Simulation summary

Calculations on a Ga atom (neighbours O at 1.83, 1.84, 1.85 and 1.86 Å; nearest metal Zn at 2.90 Å) in non-crystalline InGaZnO₄ formed by cooling at 3 kelvin per picosecond (melt-quench model no. 7, without defects) with r2SCAN ΔSCF (remark: not checked against measurements; a learned potential made the glass) yield a core-level Ga 2p binding-energy shift (relative to its element's mean in the defect-free film) of -0.32 eV.
With r2SCAN ΔSCF, we obtain for a Ga atom (with a share of the trapped electrons; neighbours O at 1.87, 1.87 and 1.96 Å; nearest metal Ga at 2.50 Å; 1.51 Å from the defect) at an O vacancy (charge 0; the missing O was bonded to 3 Ga; nearest metals Ga at 1.5 Å, Ga at 1.7 Å, Ga at 2.5 Å, In at 3.0 Å and Ga at 3.3 Å) in amorphous indium gallium oxide with an atomic In:Ga ratio of 1:1 (remark: not checked against measurements; a learned potential made the glass) a core-level Ga 2p binding-energy shift (relative to its element's mean in the defect-free film) of -0.48 eV.
With r2SCAN ΔSCF on HSE06 geometries, we obtain for a Ga atom (bonded to 4 O at 1.83 to 1.88 Å; 3.0 Å into the amorphous InGaZn4O7 from the interface) in a stack of amorphous InGaZn₄O₇ capped with amorphous Al₂O₃ (remark: atoms' shifts narrowly missed their lab check; one small model of the interface) a core-level Ga 2p binding-energy shift (relative to the mean line inside the amorphous InGaZn4O7) of 0.14 eV.
With r2SCAN ΔSCF, we obtain for a defect pair of hydrogen in an interstitial position and fluorine in an interstitial position in gallium nitride (charge 0, atom: Ga with 3 N at 1.91 to 1.93 Å and 1 F at 1.94 Å, 1.9 Å from the defect) (remark: such values missed their lab check, which had only other elements) a core-level Ga 2p binding-energy shift (relative to the perfect crystal) of 0.64 eV, an initial-state part of the Ga 2p shift (relative to the perfect crystal) of 0.60 eV and a final-state (screening) part of the Ga 2p shift (relative to the perfect crystal) of 0.04 eV.
With HSE06 ΔSCF on r2SCAN geometries, we obtain for a Ga atom (with a share of the trapped electrons; neighbours O at 1.87, 1.94, 1.97 and 2.32 Å; nearest metal In at 2.78 Å; 1.45 Å from the defect) at an O vacancy (charge 0; the missing O was bonded to 2 In and 1 Ga; nearest metals Ga at 1.4 Å, In at 1.8 Å, In at 2.3 Å, Zn at 2.7 Å and Zn at 3.4 Å) in amorphous oxide with a metal composition of In:Ga:Zn = 4:2:3 (remark: not checked against measurements; a learned potential made the glass) a core-level Ga 2p binding-energy shift (relative to its element's mean in the defect-free film) of -0.45 eV.
With r2SCAN ΔSCF, we obtain for an yttrium substitutional on gallium in gallium arsenide (charge 0, atom: Ga with 4 As at 2.43 to 2.46 Å, 4.1 Å from the defect) (remark: such values missed their lab check, which had only other elements; one k-point can split like atoms by about 0.3 eV) a core-level Ga 2p binding-energy shift (relative to the perfect crystal) of 0.00 eV, an initial-state part of the Ga 2p shift (relative to the perfect crystal) of 0.01 eV and a final-state (screening) part of the Ga 2p shift (relative to the perfect crystal) of -0.01 eV.
With LAK ΔSCF on r2SCAN geometries, we obtain for a Ga atom (with a share of the trapped electrons; neighbours O at 1.84, 1.87 and 1.93 Å; nearest metal Ga at 2.37 Å; 5.21 Å from the defect) at an O vacancy holding one H (charge -1; as H on metal; the missing O was bonded to 1 Ga and 3 Zn; nearest metals Ga at 1.8 Å, Zn at 1.9 Å, Zn at 2.2 Å, Zn at 2.6 Å and Zn at 3.3 Å) in amorphous oxide with a metal composition of In:Ga:Zn = 1:3:6 (remark: not checked against measurements; a learned potential made the glass; metals trap two of the electrons, and in HSE06 such forms are almost never as stable as charge +1; without the cell's charged background, about 0.2 eV higher per unit of positive charge) a core-level Ga 2p binding-energy shift (relative to its element's mean in the defect-free film) of -0.58 eV.
With HSE06 ΔSCF on r2SCAN geometries, we obtain for a Ga atom (with a share of the trapped electrons; neighbours O at 1.92, 1.97 and 1.98 Å; nearest metal Ga at 2.54 Å; 2.86 Å from the defect) at interstitial H (charge -1; as a hydroxyl; nearest metals Zn at 2.4 Å, Ga at 2.4 Å, Ga at 2.9 Å, Ga at 3.1 Å and Ga at 3.6 Å) in amorphous gallium zinc oxide with an atomic Ga:Zn ratio of 5:1 (remark: not checked against measurements; a learned potential made the glass; metals trap two of the electrons, and in HSE06 such forms are almost never as stable as charge +1; includes a lasting rearrangement of the glass; without the cell's charged background, about 0.2 eV higher per unit of positive charge) a core-level Ga 2p binding-energy shift (relative to its element's mean in the defect-free film) of -1.05 eV.